Computed values

BH3 adsorbed on bare Rh(111), coverage 1.01 per nm², intact / vdW-DF2 (remark: the same calculation in r2SCAN+rVV10 missed its lab check) / adsorption energy with respect to 1/2 B<sub>2</sub>H<sub>6</sub>(g): -0.80 eV